compound  method  remark  reaction barrier measured from the adsorbed reactant [eV]
Ta(CH3)Cl* dissociation into TaCl* + CH3* on the nitrogen-terminated (10-11) surface of ε-TaN  optB88-vdW//rev-vdW-DF2  the same calculation in rev-vdW-DF2 missed its lab check  0.60
reaction Ru(cyclo[CCHCHCHCH])(Cp)* → Ru(Cp)* + cyclo[CCHCHCHCH]* on Ru(0001)  RPBE//rev-vdW-DF2  -  0.75